compound; space group; system; theory; formation energy from the elements [eV atom⁻¹]; observed
Li₂IrAs; F4̄3m; -; DFT (r2SCAN); -0.5; -
Cu₃Ag₃Sn₄Si₆P₁₂; R3m; -; DFT (r2SCAN); -0.1; -
Be2B4C5; I-4m2; -; DFT (r2SCAN); 0.4; -
PbTeO4; P21/c; -; DFT (r2SCAN); -1.1; -
MgZn3N2I2; Pbca; -; r²SCAN+rVV10; -0.5; -
Sc6MoO12; R-3; -; DFT (r2SCAN); -3.5; -
Mg₅RhPb; P4/mmm; -; DFT (r2SCAN); -0.3; -
V₄P₇; P4̄m2; -; DFT (r2SCAN); -0.5; -
Ca₂ZnSb₂; Pm; -; r²SCAN+rVV10; -1.0; -
beta-HfMo₂O₈; -; -; DFT (r2SCAN); -2.5; -
fcc Ga; -; NM calculation; DFT (r2SCAN); 0.1; -
K₂GeH₃; P3m1; -; DFT (r2SCAN); -0.1; -
t-HfO₂; -; -; DFT (r2SCAN); -3.8; HfO2 (monoclinic, P21/c): formation enthalpy -1145 kJ/mol
Sm₄MgGa₆Al₆; Im3̄m; -; DFT (r2SCAN); -0.5; -
SrCa3Cl8; Pm-3m; -; DFT (r2SCAN); -2.7; -
TaVO5; P21/c; -; r²SCAN+U+rVV10; -2.7; -